1. Cd₂MgSe₂Te (Imm2, No. 44): PBEsol+D3 electron effective mass m* 0.11 mₑ
2. 2H-CuAlO₂: WC electron effective mass m* 0.66 mₑ